Calculations on substitutional S on the O site neighboring substitutional S on the O site (SO–SO) in monoclinic hafnium dioxide (space group P21/c) (charge +1, spin 1/2, on the O site with 3 Hf at a mean 2.08 Å and the O site with 3 Hf at a mean 2.08 Å, about C1 symmetry, nucleus: O with 4 Hf at 2.14 to 2.26 Å, 2.97 Å from the atom with the most spin) with r2SCAN on HSE06 geometries (remark: this charge is never the stable one) yield a N↑ − N↓ in the atom's Voronoi cell of 0.019 electrons.
Calculations on substitutional Ga on the Mg site neighboring substitutional Ga on the Mg site (GaMg–GaMg) in rocksalt magnesia (charge +1, spin 1/2, about C2v symmetry, nucleus: Ga with 6 O at 2.03 to 2.04 Å, part of the defect, 3.07 Å from the atom with the most spin) with DFT-HSE06 (remark: this charge is never the stable one; the isotropic part lacks core polarization) yield a ⁶⁹Ga principal hyperfine coupling constant (smallest in magnitude) of 115 MHz, an intermediate-magnitude principal value of the ⁶⁹Ga hyperfine tensor of 115 MHz and a principal value of A(⁶⁹Ga) with the greatest magnitude of 115 MHz.
Calculations on a substitutional Pt dopant neighboring a substitutional Sn dopant (PtSi–SnSi) in elemental silicon-I (charge +1, spin 1/2, about Cs symmetry, nucleus: Sn with 3 Si at 2.55 to 2.56 Å and 1 Pt at 2.59 Å, part of the defect, 3.92 Å from the atom with the most spin) with DD-PBE0 on HSE06 geometries yield a N↑ − N↓ in the atom's Voronoi cell of 0.011 electrons.
Calculations on an ordered alloy with Te substituting for 1 of 8 P atoms in indium(III) phosphide (space group F-43m) (charge-neutral In8P7Te cell with F-43m symmetry, under [111] uniaxial tensile stress, remaining stresses zero) with DFT-r2SCAN yield a ΔV/V_0 at 15% tensile strain of 8.6 %, a ΔV/V_0 at 16.7% tensile strain of 10.0 %, a ΔV/V_0 at 17.5% tensile strain of 10.8 %, a ΔV/V_0 at 18.8% tensile strain of 12.1 % and a ΔV/V_0 at 20% tensile strain of 13.6 %.
Calculations on Ta(NH)I3_ads → Ta(HI)NI2_ads on TaN(10-11) (ε phase, N surface termination) with harmonic transition-state theory on RPBE//rev-vdW-DF2 (remark: a pose with a barely broken bond is lower; the path's real top is probably higher; only an estimate, as no saddle converged) yield a log10(k_1/s⁻¹), forward step, T = 200 °C of 4.6, a log10(k_1/s⁻¹), forward step, T = 300 °C of 6.2 and a log10(k_1/s⁻¹), forward step, T = 400 °C of 7.3.
With PBEsol ΔSCF on r2SCAN+rVV10 geometries, we obtain for a C atom (bonded to H and 2 C; one of 5 alike) of intact adsorbed PhSH on Ru(0001), with a quarter layer of O in hcp hollows (2×2) (coverage 0.99 per nm²) (remark: not checked against measurements; at best metastable, as a reacted form is lower) a core-level C 1s binding-energy shift (relative to C bonded to H and 2 C in gaseous PhSH, a mean over 5 such atoms, after adding the adsorbate-free surface's work function) of -0.68 eV.
Calculations on substitutional N on an O site with added H near the amorphous SiO2/amorphous InGaZnO4 interface (3.0 Å into the a-InGaZnO4 from interface 1) with DFT-r2SCAN (remark: one site in one model; the glass itself may hold the carrier; the passivant doesn't stay bonded at the defect; includes a wider rearrangement of the stack; an unsure charge correction; the same calculation in HSE06 missed its lab check) yield a defect level (+6/0) above E_V of a-InGaZnO4 of 1.31 eV.
Calculations on the transfer of CH3N(CH3)CH2CHN(CH3)CH3 from adsorbed Ni(CH3N(CH3)CH2CHN(CH3)CH3) onto the Al-terminated NiAl(100) surface leaving Ni as an adatom with harmonic transition-state theory on RPBE//rev-vdW-DF2 yield a log10(k_1/s⁻¹), forward step, T = 200 °C of 0.6, a log10(k_1/s⁻¹), forward step, T = 300 °C of 2.7, a log10(k_1/s⁻¹), forward step, T = 400 °C of 4.2 and a log10 of the site-normalized backward rate constant in s⁻¹ at unit coverages, 300 °C of 3.6.
Calculations on a Ga atom (bonded to 5 O at 1.85 to 2.12 Å) in amorphous In-Ga mixed oxide with a molar In-to-Ga ratio of 2:1 (undefected host, quenched structure no. 8) with HSE06 on r2SCAN geometries (remark: such values missed their lab check; a learned potential made the glass) yield a NQCC C_Q for Ga-71 of -6.9 MHz.
Calculations on an O atom (bonded to 1 In, 1 Ga and 1 Zn; 3.22 Å from the defect) at an O vacancy (charge 0; the missing O was bonded to 1 In, 1 Ga and 1 Zn; nearest metals Ga at 1.7 Å, In at 1.8 Å, Zn at 1.9 Å, Ga at 3.7 Å and In at 4.0 Å) in amorphous In-Ga-Zn oxide (In:Ga:Zn = 1:2:1) with DFT-r2SCAN (remark: such values missed their lab check; a learned potential made the glass) yield an electric quadrupole coupling constant C_Q of the O-17 nucleus of 4.23 MHz and an EFG asymmetry parameter η of 0.48.
With rev-vdW-DF2//r2SCAN+rVV10, we obtain for the ligand transfer F* + SOCl2 → Cl* + SOFCl, which hands Cl to the added Zr atom (originally bonded to 6 F) on β-ZrF4(100) with one additional formula unit of ZrF4 (1.54 nm² slab cell) (remark: not checked against measurements) an adsorption energy E_ads prior to reaction, with negative values for exothermic adsorption of -0.69 eV, a reaction energy at infinite separation of both reactants and products of 0.32 eV, a reaction energy from the separated reactants to the adsorbed products, before desorption of 0.01 eV and a desorption energy (E_des) of the gas-phase product of 0.31 eV.
With PBEsol ΔSCF on r2SCAN+rVV10 geometries, we obtain for a Zr atom (bonded to 3 N and 5 C) of intact adsorbed ZrCp(NMe2)3 on clean Cu(111) surface (θ = 0.67 nm⁻²) (remark: not checked against measurements; less sure for a transition metal in a compound) a core-level Zr 3d5/2 binding-energy shift (relative to Zr bonded to 3 N and 5 C in gaseous ZrCp(NMe2)3, after adding the adsorbate-free surface's work function) of 0.33 eV.
With PBEsol on HSE06 geometries, we obtain for substitutional Li on the Al site neighboring substitutional Li on the Al site (LiAl–LiAl) in wurtzite aluminium nitride (space group P63mc) (charge -1, spin 1/2, about C1 symmetry, nucleus: Al with 4 N at 1.86 to 1.95 Å, 1.95 Å from the atom with the most spin) (remark: the ground state is unsure; the isotropic part lacks core polarization) a ²⁷Al isotropic hyperfine coupling constant of -6.53 MHz and a ²⁷Al anisotropic hyperfine constant b (A∥ = a + 2b) of 1.59 MHz.
Calculations on substitutional S on the Se site (SSe) in ordered Mg0.125Zn0.875Se (space group F-43m) (ordered alloy, 16e Wyckoff site, Zn3Mg1 coordination, average bond length 2.47 Å, chemical potentials of the pure elements) with DFT-HSE06 (remark: not checked against measurements) yield a defect formation enthalpy with the Fermi energy at midgap of -0.25 eV, a favoured charge state with the Fermi energy at the middle of the band gap of 0.00 e and a defect formation energy at the valence band maximum (q = 0) of -0.25 eV.
Calculations on the gas-phase ligand exchange PtH(MeCp)(CH3)2 + BH3 → PtH2(MeCp)(CH3) + BH2CH3 with r2SCAN-D4//ωB97X-D3(BJ) (remark: not checked against measurements; a lower saddle may exist) yield an enthalpy of activation at 298 K (singlet pathway, from separated reactants) of 48.3 kJ mol⁻¹.
With DFT-HSE06, we obtain for substitutional B on the Si site neighboring substitutional N on the O site (BSi–NO) in alpha-quartz silicon dioxide (most stable geometry for each charge state) (remark: the spin is unsure; the supercell may bias an open shell's anisotropy; not checked against measurements) a formation energy sensitivity to equibiaxial tensile strain in the (001) plane for the defect with charge 0, ∂E_form/∂ε of 26 meV/%, a strain sensitivity of the defect formation energy under [100] uniaxial tensile stress, signed minimum over orientations (q = 0) of 3 meV/% and a maximum ∂E_form/∂ε over orientations, uniaxial tension along [100] with lateral relaxation, charge state 0 of 30 meV/%.
Calculations on Fe_Zr defect in a free-standing 1T-ZrSe2 monolayer with r2SCAN+rVV10 yield a preferred charge state when the Fermi level lies at the middle of the band gap of -1 e.
Calculations on an O atom (of a hydroxyl; neighbours Zn at 1.94 Å (which has 4 O), In at 2.06 Å (5 O); H at 0.987 Å; 0.99 Å from the defect) at interstitial H (charge +1; as a hydroxyl; nearest metals Zn at 2.5 Å, In at 2.7 Å, Zn at 2.7 Å, In at 2.8 Å and In at 3.5 Å) in a-In–Ga–Zn–O with cation ratio In:Ga:Zn = 2:1:2 with HSE06 on r2SCAN geometries (remark: such values missed their lab check; a learned potential made the glass; includes a lasting rearrangement of the glass) yield an electric quadrupole coupling constant C_Q of the O-17 nucleus of 7.07 MHz and an EFG asymmetry parameter η of 0.61.
Calculations on the reaction Rh(EtCp)(chd)* → Rh(cyclo[CH2CHCHCHCHCH])(EtCp)* + H* on Rh(111) precovered with 7.6 O per nm² (1.57 nm² cell, chd: 1,3-cyclohexadiene) with harmonic transition-state theory on optB88-vdW//rev-vdW-DF2 (remark: the same calculation in rev-vdW-DF2 missed its lab check on clean surfaces' barriers; the layer has a lower arrangement that the search missed; counts from the reactant's rearranged layer; the top may be too high, as its layer is in a higher form than the reactant's; the search may have missed a lower arrangement of the layer; any barrier to entering the layer is left out; may be too fast, as any rise to the separated fragments isn't counted) yield a log10 of the reactive sticking probability at 300 °C, assuming no blocking by the layer of 0.0.
With DFT-r2SCAN, we obtain for Ni3Si (space group Pm-3m) (L12 structure) a net Bader atomic charge of Ni, site with 8 Ni plus 4 Si nearest neighbors of -0.17 e and a Bader charge of Si on the site beside 12 Ni of 0.50 e.
With DFT-r2SCAN, we obtain for substitutional Sn on the B site (SnB) in cubic boron monoarsenide (space group F-43m) (most stable geometry for each charge state) (remark: one charge would lose its carrier to a band; not checked against measurements) a (+/0) CTL above the VBM of 1.46 eV, a pressure coefficient of the (+1/0) transition level relative to the valence band maximum of -6 meV/GPa and a pressure coefficient of the (+1/0) transition level relative to the conduction band, as depth below the CBM of -1 meV/GPa.
With ωB97M-V//ωB97X-D3(BJ), we obtain for the post-reactive complex in the gas-phase reaction of RuO(OH)2F2 with H2O to give RuO(OH)3F and HF (multiplicity: singlet) (remark: not checked against measurements) an enthalpy relative to the separated reactants at 298 K of -49.4 kJ mol⁻¹.
Calculations on a Ga atom (bonded to 4 O; 3.26 Å from the defect) at interstitial H (charge +1; as a hydroxyl; nearest metals Ga at 2.3 Å, Ga at 2.3 Å, Ga at 2.5 Å, Ga at 3.3 Å and Ga at 3.3 Å) in amorphous Ga-Zn mixed oxide with a molar Ga-to-Zn ratio of 5:1 with DFT-r2SCAN (remark: not checked against measurements; a learned potential made the glass; without the cell's charged background, about 0.2 eV higher per unit of positive charge; with the core hole its sign may differ) yield a Ga 1s binding energy shift without final-state effects, relative to the Ga average in the defect-free film of -0.12 eV and a Ga 1s BE shift (initial state only, same atom, defective minus pristine) of 0.12 eV.
With DFT-PBEsol, we obtain for the band of the antisymmetric deformation of CH3 bonded to Pt (6 modes per cell) at the reacting site after the step Pt(MeCp)Me3 → C9H15Pt* + H* (Pt(MeCp)Me3 dissociates at a C-H bond of the ring's methyl) on Ir(111) surface with a (2×2) overlayer of O in fcc hollows at 0.25 ML coverage (1.0 nm² per periodic cell) (remark: not checked against measurements; the product may have lower forms) an infrared intensity per cell for polarization perpendicular to the surface of 8.8 km/mol.
Calculations on a Zn atom (bonded to 3 O; to 4 O without the defect; 2.38 Å from the defect) at interstitial H (charge -1; as a hydroxyl; nearest metals Zn at 2.2 Å, Zn at 2.4 Å, Ga at 2.4 Å, Zn at 2.7 Å and Zn at 2.8 Å) in amorphous In-Ga-Zn oxide (In:Ga:Zn = 1:3:6) with DFT-r2SCAN (remark: not checked against measurements; a learned potential made the glass; metals trap two of the electrons, and in HSE06 such forms are almost never as stable as charge +1; includes a lasting rearrangement of the glass; without the cell's charged background, about 0.2 eV higher per unit of positive charge; with the core hole its sign may differ) yield a Zn 1s binding energy shift without final-state effects, relative to the Zn average in the defect-free film of 0.60 eV and a Zn 1s BE shift (initial state only, same atom, defective minus pristine) of 0.86 eV.
With HISS, we obtain for oxygen vacancy in 4:1:1 amorphous In-Ga-Zn oxide (In:Ga:Zn cation ratio) (174-atom model no. 3, E_F = E_CBM, chemical potential from ½O2) (remark: a learned potential made the glass; not checked against measurements) a lowest defect formation energy over all sites, charge state +2 of 2.62 eV.
With BEEF-vdW on rescaled rev-vdW-DF2 geometries, we obtain for subsurface S_i in ScSi(010) (Sc termination) (b > a > c, S at 1.7 atoms nm⁻², most stable shallow subsurface site (≤ 2.15 Å)) (remark: the same calculation in rev-vdW-DF2 missed its lab check on pure metals; run without spin, though it may be magnetic; metastable, as a structure with a displaced host atom lies over 1 eV lower) an absorption energy E_abs (S from gaseous H2S minus H2, negative values exothermic) of 1.87 eV and an energy relative to adsorbed S of 4.02 eV.
Calculations on the reactant complex of the gas-phase abstraction Pt(CH3)2(cod) + NH2 → Pt(CH2)(CH3)(cod) + NH3 (doublet; cod: 1,5-cyclooctadiene) with ωB97M-V//ωB97X-D3(BJ) (remark: not checked against measurements) yield an enthalpy relative to the separated reactants at 298 K of -34.0 kJ mol⁻¹.
Calculations on substitutional Pd on the Si site (PdSi) in zirconium orthosilicate (space group I41/amd) with DD-RSH-CAM (remark: the carriers may be the host's own; a charge may not be stable) yield a maximum stable charge state of 2 e.
With rev-vdW-DF2, we obtain for EtCp adsorbed on Ni/Si-terminated NiSi(111) precovered with 1.3 (EtCp) per nm² (slab cell with a surface area of 1.54 nm²) a closest C(ads)–Si(surf) contact of 1.94 angstrom and a length of the longest C-C bond within the adsorbed species of 1.55 angstrom.
Calculations on pristine rutile GeO2(110) after substitution of 2 F for each of 2.8 O/nm² (1.07 nm² slab cell) with r2SCAN+rVV10 (remark: sensitive to the slab's thickness) yield a vacuum level shift relative to the unmodified surface, referenced to the electrostatic potential deep in the slab of 0.71 eV.
Calculations on the etch step *PH + HCl(g) → Cl (on 1 Ga) + *PH-H (HCl splitting its H-Cl bond; once the site has reacted with 1 HCl) on clean (110) surface of GaP (1.25 nm² slab cell) with r2SCAN+rVV10 (remark: not checked against measurements) yield an adsorption energy E_ads prior to reaction, with negative values for exothermic adsorption of -0.85 eV and a ΔE_rxn (separated reactants → product) of -0.56 eV.